## rhombohedral ScGa<sub>2</sub>AlS<sub>6</sub> (R3)
DFT-LDA results
ρ<sub>calc</sub>: 3.719 g/cm³
⟨d<sub>NN</sub>⟩: 2.367 Å
unit-cell edge length a: 6.131 Å
c: 16.61 Å
S-site bond length averaged over the 4 nearest neighbours: 2.459 Å

## B2 AlNi (Pm-3m)
GGA-PBE results
ρ<sub>calc</sub>: 5.873 g/cm³
⟨d<sub>NN</sub>⟩: 2.506 Å
unit-cell edge length a: 2.893 Å
Ni-site bond length averaged over the 8 nearest neighbours: 2.506 Å
experimental value: density 5.9 g/cm³ (298 K), a = 2.887 Å (B2)

## rhombohedral PbMnO<sub>2</sub> (R-3m)
GGA-PBE results
ρ<sub>calc</sub>: 8.675 g/cm³
⟨d<sub>NN</sub>⟩: 2.282 Å
unit-cell edge length a: 3.141 Å
c: 19.77 Å
Pb-site bond length averaged over the 6 nearest neighbours: 2.934 Å

## monoclinic TaNbC<sub>2</sub> (C2/m)
r²SCAN results
ρ<sub>calc</sub>: 11.04 g/cm³
⟨d<sub>NN</sub>⟩: 2.218 Å
unit-cell edge length a: 10.50 Å
lattice parameter b: 3.168 Å
c: 8.937 Å
conventional unit cell angle β: 115.2 °

## tetragonal Ca<sub>2</sub>BiVO<sub>6</sub> (I4/m)
GGA-PBE results
ρ<sub>calc</sub>: 5.408 g/cm³
⟨d<sub>NN</sub>⟩: 2.050 Å
unit-cell edge length a: 5.686 Å
c: 8.283 Å
Bi-site bond length averaged over the 6 nearest neighbours: 2.305 Å

## gamma-AgI, -1.5% biaxial strain in the (001) plane
GGA-PBE results
ρ<sub>calc</sub>: 5.395 g/cm³
⟨d<sub>NN</sub>⟩: 2.864 Å
min. I–1NN distance: 2.864 Å
largest I–ligand distance in the first coordination shell: 2.864 Å
strain perpendicular to the (001) plane: 2.320 %
experimental value: unstrained AgI (sphalerite, F-43m): density 5.67 g/cm³

## double perovskite MoO₆Sr₂Ti (Fm3̄m)
r²SCAN results
ρ<sub>calc</sub>: 5.637 g/cm³
⟨d<sub>NN</sub>⟩: 2.131 Å
unit-cell edge length a: 7.879 Å
Ti-site bond length averaged over the 6 nearest neighbours: 1.967 Å

## tetragonal La<sub>2</sub>TiFeO<sub>6</sub> (P4/mmm)
GGA-PBE results
ρ<sub>calc</sub>: 6.540 g/cm³
⟨d<sub>NN</sub>⟩: 2.096 Å
unit-cell edge length a: 3.905 Å
c: 7.949 Å
Fe-site bond length averaged over the 6 nearest neighbours: 1.980 Å

## Sn4SSe3 (Pmmm)
GGA-PBEsol results
ρ<sub>calc</sub>: 6.011 g/cm³
⟨d<sub>NN</sub>⟩: 2.930 Å
unit-cell edge length a: 4.170 Å
lattice parameter b: 5.906 Å
c: 8.343 Å
Sn-site bond length averaged over the 6 nearest neighbours: 2.951 Å

## NaBiSe2 (R3m)
GGA-PBEsol results
ρ<sub>calc</sub>: 4.835 g/cm³
⟨d<sub>NN</sub>⟩: 2.730 Å
unit-cell edge length a: 4.911 Å
c: 19.23 Å
Na-site bond length averaged over the 4 nearest neighbours: 2.886 Å
experimental value: NaBiSe2 (NaCl type, disordered cations, Fm-3m): density 6.4 g/cm³ (powder, pycnometer)

## rhombohedral Lu<sub>3</sub>GaO<sub>6</sub> (R3)
GGA-PBE results
ρ<sub>calc</sub>: 9.061 g/cm³
⟨d<sub>NN</sub>⟩: 2.093 Å
unit-cell edge length a: 5.494 Å
c: 14.53 Å
Lu-site bond length averaged over the 6 nearest neighbours: 2.231 Å

## monoclinic RbGeBrI<sub>2</sub> (Cm)
GGA-PBEsol results
ρ<sub>calc</sub>: 4.201 g/cm³
⟨d<sub>NN</sub>⟩: 2.872 Å
unit-cell edge length a: 8.476 Å
lattice parameter b: 8.280 Å
c: 5.550 Å
conventional unit cell angle β: 93.54 °

## trigonal MgCd<sub>2</sub>HgS<sub>4</sub> (P3m1)
r²SCAN results
ρ<sub>calc</sub>: 4.815 g/cm³
⟨d<sub>NN</sub>⟩: 2.514 Å
unit-cell edge length a: 4.138 Å
c: 13.44 Å
Hg-site bond length averaged over the 4 nearest neighbours: 2.563 Å

## BN (Fmm2)
rVV10 results
ρ<sub>calc</sub>: 2.247 g/cm³
⟨d<sub>NN</sub>⟩: 1.452 Å
unit-cell edge length a: 2.518 Å
lattice parameter b: 6.691 Å
c: 4.355 Å
shortest B nearest-neighbor distance: 1.452 Å
experimental value: BN (cubic (β), F-43m): density 3480 kg/m³, or 3.48 g/cm³

## tetragonal Ca<sub>2</sub>TiSnO<sub>6</sub> (P4mm)
GGA-PBEsol results
ρ<sub>calc</sub>: 4.554 g/cm³
⟨d<sub>NN</sub>⟩: 2.033 Å
unit-cell edge length a: 3.901 Å
mean radius of the first coordination shell around the calcium site: 2.701 Å

## half-Heusler ZrNiSn (F-43m), -1% biaxial strain in the (001) plane
GGA-PBEsol results
ρ<sub>calc</sub>: 8.092 g/cm³
⟨d<sub>NN</sub>⟩: 2.616 Å
min. Sn–1NN distance: 2.616 Å
largest Sn–ligand distance in the first coordination shell: 2.616 Å
strain perpendicular to the (001) plane: 0.586 %
experimental value: unstrained ZrNiSn (MgAgAs type, F-43m): density 7.81 g/cm³ (X-ray density, X-ray powder diffraction)

## trigonal Ta<sub>4</sub>CN<sub>3</sub> (P-3m1)
GGA-PBEsol results
ρ<sub>calc</sub>: 14.95 g/cm³
⟨d<sub>NN</sub>⟩: 2.182 Å
unit-cell edge length a: 3.047 Å
c: 10.74 Å
Ta-site bond length averaged over the 6 nearest neighbours: 2.214 Å

## tetragonal PbBr<sub>2</sub> (P4<sub>2</sub>/mnm)
r²SCAN results
ρ<sub>calc</sub>: 5.263 g/cm³
⟨d<sub>NN</sub>⟩: 3.030 Å
unit-cell edge length a: 7.116 Å
c: 4.574 Å
Pb-site bond length averaged over the 6 nearest neighbours: 3.036 Å
experimental value: PbBr2 (orthorhombic, Pnma): density 6.69 g/cm³ (298 K)

## monoclinic Mg<sub>5</sub>CdO<sub>6</sub> (Cm)
GGA-PBEsol results
ρ<sub>calc</sub>: 3.866 g/cm³
⟨d<sub>NN</sub>⟩: 2.034 Å
unit-cell edge length a: 10.60 Å
lattice parameter b: 3.545 Å
c: 7.547 Å
conventional unit cell angle β: 90.84 °

## cubic LiPd<sub>2</sub>Pb (Fm-3m)
r²SCAN results
ρ<sub>calc</sub>: 10.65 g/cm³
⟨d<sub>NN</sub>⟩: 2.786 Å
unit-cell edge length a: 6.434 Å
Pb-site bond length averaged over the 8 nearest neighbours: 2.786 Å
experimental value: a = 6.38 Å (cubic, X-ray diffraction)

## NaCd2 (Fd-3m)
GGA-PBE results
ρ<sub>calc</sub>: 5.340 g/cm³
⟨d<sub>NN</sub>⟩: 3.182 Å
unit-cell edge length a: 8.511 Å
Cd-site bond length averaged over the 6 nearest neighbours: 3.009 Å

## hexagonal YNbInC (P6<sub>3</sub>mc)
GGA-PBE results
ρ<sub>calc</sub>: 6.828 g/cm³
⟨d<sub>NN</sub>⟩: 2.492 Å
unit-cell edge length a: 3.353 Å
c: 15.42 Å
Y-site bond length averaged over the 3 nearest neighbours: 2.450 Å

## CoSi2 (I4/mmm), at 4 GPa
GGA-PBEsol results
ρ<sub>calc</sub>: 5.559 g/cm³
⟨d<sub>NN</sub>⟩: 2.309 Å
shortest Co nearest-neighbor distance: 2.331 Å
experimental value: CoSi2 (Fm-3m) at ambient pressure: density 4.96 g/cm³ (X-ray)

## cubic SrSnNbTiO<sub>6</sub> (F-43m), -0.75% biaxial strain in the (001) plane
GGA-PBE results
ρ<sub>calc</sub>: 5.782 g/cm³
⟨d<sub>NN</sub>⟩: 2.151 Å
min. Sn–1NN distance: 2.811 Å
largest Sn–ligand distance in the first coordination shell: 2.829 Å
strain perpendicular to the (001) plane: 0.507 %